Simulation summary

Crystal, Functional, Remark, Result
Cmc2_1 BaZnF4(110) deposited on P-3m1 ThCu2P2(10-11), r2SCAN+rVV10 with HSE06 band edges, -, valence offset (film less substrate) -4.78 eV; conduction offset (film less substrate) 2.04 eV
Pm-3m ScAl3(111) grown on P6_3mc ZnO(11-20), r2SCAN+rVV10, this method failed a lab check: work of separation, work of separation 2.02 J/m²
P-43m Cu3TaSe4(110) on R-3m KSmS2(10-14), r2SCAN+rVV10 with HSE06 band edges, 4f levels left out, valence offset (film less substrate) 0.524 eV; conduction offset (film less substrate) -0.173 eV
Cmcm FeAl6(001) grown on I4/m Hf5Te4(110), r2SCAN+rVV10, -, work of separation 1.21 J/m²; shortest distance across 2.67 Å; contact potential 1.13 eV
GaS/BiOBr van der Waals heterostructure, HSE06 with r2SCAN's spin-orbit shift, -, computed lower sheet's gap 3.08 eV; computed upper sheet's gap 3.30 eV
InTaO4(010) (wolframite structure) with a TiN(001) overlayer, r2SCAN+rVV10, this method failed a lab check: a work of adhesion's change between two substrates, work of separation 1.52 J/m²; work of adhesion (at most twice the metal's surface energy) 1.52 J/m²; contact angle 98.5 degrees
Fm-3m LuS(100) grown on Fm-3m BaSe(100), r2SCAN+rVV10, this method failed a lab check: work of separation, work of separation 0.517 J/m²
R-3m Sb2Te3(0001) grown on P4_2/mnm SnO2(101), r2SCAN+rVV10, -, work of separation 0.451 J/m²; shortest distance across 2.82 Å; interface dipole -1.07 eV